PBEsol predicts that CsYSTe (R3m) has an elastic stiffness c13 of 22.60 GPa, an elastic stiffness c33 of 72.92 GPa, an elastic stiffness c44 of 23.22 GPa, a Hill-averaged Poisson ratio of 0.252, a polycrystalline longitudinal sound velocity of 3.685 km/s and a transverse sound velocity v_t of the polycrystalline aggregate of 2.122 km/s.
PBEsol predicts that Hg₃Zn₄S₇ (I4̄m2) has an elastic stiffness c13 of 61.22 GPa, an elastic stiffness c33 of 92.60 GPa, an elastic stiffness c44 of 34.30 GPa, a Hill-averaged Poisson ratio of 0.344, a polycrystalline longitudinal sound velocity of 4.156 km/s and a transverse sound velocity v_t of the polycrystalline aggregate of 2.027 km/s.
PBEsol gives ZnSc₂ZrN₄ (I4̄) an elastic stiffness c13 of 129.6 GPa, an elastic stiffness c33 of 174.1 GPa, an elastic stiffness c44 of 66.13 GPa, a Hill-averaged Poisson ratio of 0.364, a polycrystalline longitudinal sound velocity of 6.730 km/s and a transverse sound velocity v_t of the polycrystalline aggregate of 3.115 km/s.
N12 predicts that ZnAc₂O₄ (I4/mmm) has an elastic stiffness c13 of 101.3 GPa, an elastic stiffness c33 of 239.0 GPa, an elastic stiffness c44 of 66.92 GPa, a Hill-averaged Poisson ratio of 0.300, a polycrystalline longitudinal sound velocity of 4.976 km/s and a transverse sound velocity v_t of the polycrystalline aggregate of 2.660 km/s.
PBEsol predicts that Ga₂Al₅P₄As₃ (R3m) has an elastic stiffness c13 of 41.14 GPa, an elastic stiffness c33 of 156.3 GPa, an elastic stiffness c44 of 38.84 GPa, a Hill-averaged Poisson ratio of 0.265, a H_V (empirical estimate) of 6.690 GPa and a polycrystalline longitudinal sound velocity of 6.332 km/s.
optPBE-vdW gives Sr₂HfS₄ (I4/mmm) an elastic stiffness c13 of 34.41 GPa, an elastic stiffness c33 of 117.7 GPa, an elastic stiffness c44 of 24.01 GPa, a Hill-averaged Poisson ratio of 0.287, a polycrystalline longitudinal sound velocity of 4.882 km/s and a transverse sound velocity v_t of the polycrystalline aggregate of 2.669 km/s.
PBEsol gives Mo₂RuCu (P4mm) an elastic stiffness c13 of 200.1 GPa, an elastic stiffness c33 of 421.6 GPa, an elastic stiffness c44 of 47.53 GPa, a ħω_p (directional average) of 4.046 eV, a basal-plane Drude plasma energy ħω_p of 4.013 eV and a c-axis Drude plasma frequency of 4.112 eV.
PBEsol gives MgMn₂Au₃ (P4/mmm) (remark: not the ground state) an elastic stiffness c13 of 109.2 GPa, an elastic stiffness c33 of 135.2 GPa, an elastic stiffness c44 of 70.99 GPa, a maximum atom-resolved spin moment of 3.922 μB and a Hill-averaged Poisson ratio of 0.362.
PBEsol predicts that MgAuZn₂ (I4̄m2) has an elastic stiffness c13 of 84.79 GPa, an elastic stiffness c33 of 114.7 GPa, an elastic stiffness c44 of 42.60 GPa, a ħω_p (directional average) of 7.441 eV, a basal-plane Drude plasma energy ħω_p of 7.875 eV and a c-axis Drude plasma frequency of 6.484 eV.
WC gives NaInS₂ (P3̄m1) an elastic stiffness c13 of 19.66 GPa, an elastic stiffness c33 of 87.40 GPa, an elastic stiffness c44 of 19.47 GPa, a Hill-averaged Poisson ratio of 0.271, a polycrystalline longitudinal sound velocity of 4.640 km/s and a transverse sound velocity v_t of the polycrystalline aggregate of 2.601 km/s.
optB88-vdW predicts that TlCdRhCl6 (P312) has an elastic stiffness c13 of 17.60 GPa, an elastic stiffness c33 of 19.50 GPa, an elastic stiffness c44 of 10.34 GPa, a Hill-averaged Poisson ratio of 0.353, a polycrystalline longitudinal sound velocity of 2.822 km/s and a transverse sound velocity v_t of the polycrystalline aggregate of 1.345 km/s.
rVV10 predicts that ThOHF (R3̄m) has an elastic stiffness c13 of 17.76 GPa, an elastic stiffness c33 of 53.65 GPa, an elastic stiffness c44 of 4.32 GPa and a Hill-averaged Poisson ratio of 0.352.
PBEsol gives RbKH2 (R3m) an elastic stiffness c13 of 3.76 GPa, an elastic stiffness c33 of 35.83 GPa, an elastic stiffness c44 of 7.14 GPa, a Hill-averaged Poisson ratio of 0.226, a polycrystalline longitudinal sound velocity of 3.368 km/s and a transverse sound velocity v_t of the polycrystalline aggregate of 2.004 km/s.
PBEsol predicts that Cs₂KI₃ (P3̄m1) has an elastic stiffness c13 of 9.05 GPa, an elastic stiffness c33 of 14.55 GPa, an elastic stiffness c44 of 8.71 GPa, a Hill-averaged Poisson ratio of 0.301, a polycrystalline longitudinal sound velocity of 2.149 km/s and a transverse sound velocity v_t of the polycrystalline aggregate of 1.146 km/s.
PBEsol predicts that Ga₂AlB₂P₅ (R3m) has an elastic stiffness c13 of 51.58 GPa, an elastic stiffness c33 of 252.7 GPa, an elastic stiffness c44 of 56.15 GPa, a Hill-averaged Poisson ratio of 0.239, a H_V (empirical estimate) of 9.924 GPa and a polycrystalline longitudinal sound velocity of 7.482 km/s.
PBEsol predicts that BeZn₃S₄ (P4̄m2) has an elastic stiffness c13 of 66.56 GPa, an elastic stiffness c33 of 120.0 GPa, an elastic stiffness c44 of 53.24 GPa, a Hill-averaged Poisson ratio of 0.294, a polycrystalline longitudinal sound velocity of 5.930 km/s and a transverse sound velocity v_t of the polycrystalline aggregate of 3.206 km/s.